Calculated properties

crystal	space group	theory	result	experiment
A-type gadolinia	-	r2SCAN	density 8.48 g/cm³; energy above competing phases 30 meV/atom; cohesive energy 7.00 eV/atom	Gd2O3 (Ia-3): density 7.407 g/cm³ (291 K, pycnometry)
Ni5Mg2B4	Fmmm	r2SCAN	density 5.58 g/cm³; energy above competing phases 140 meV/atom; cohesive energy 4.91 eV/atom; states at Fermi level 0.34 per eV per atom	B2MgNi2.5 (alloy, P6222): density 5.34 g/cm³ (measured density)
BeSiO3	R-3m	r2SCAN	density 2.68 g/cm³; cohesive energy 6.36 eV/atom	-
PtSnF6	R-3	r2SCAN	density 6.19 g/cm³; cohesive energy 3.79 eV/atom	-
GeSeS	Pmm2	r2SCAN+rVV10	density 4.19 g/cm³; energy above competing phases 51 meV/atom; cohesive energy 3.58 eV/atom	GeSeS (β): density 3.6 g/cm³ (phase obtained by shock compression)
TaOs	Pm-3m	PBE	density 19.02 g/cm³; cohesive energy 8.47 eV/atom; states at Fermi level 1.27 per eV per atom	-
PtCeGe	I4_1md	r2SCAN	density 10.13 g/cm³; energy above competing phases 25 meV/atom; cohesive energy 5.65 eV/atom; states at Fermi level 0.93 per eV per atom	-
CuLuTe2	P3m1	r2SCAN	density 7.50 g/cm³; energy above competing phases 32 meV/atom; cohesive energy 4.16 eV/atom	-
Zn13La	Fm-3c	r2SCAN+rVV10	density 7.62 g/cm³; energy above competing phases -18 meV/atom; cohesive energy 2.12 eV/atom; states at Fermi level 0.23 per eV per atom	-
Cs2MnO3	Cmcm	r2SCAN+U	density 5.32 g/cm³; energy above competing phases 66 meV/atom	-
AlCrVO7	P-1	r2SCAN	density 3.16 g/cm³; energy above competing phases -25 meV/atom; cohesive energy 5.57 eV/atom	-
TaHfScO6	Cc	PBE	density 6.68 g/cm³; cohesive energy 7.42 eV/atom	-